Calculated properties

| formula | space group | system | theory | remark | result |
|---|---|---|---|---|---|
| Zn2AuCa | Cmcm | - | BEEF-vdW | doubtful: it includes the strain energy of another functional's geometry | E_form -0.43 eV per atom |
| AlCu2Ni(11-20) surface | R3m | 5.2 Å thick film | HISS | - | theoretical electronic band gap 0.00 eV |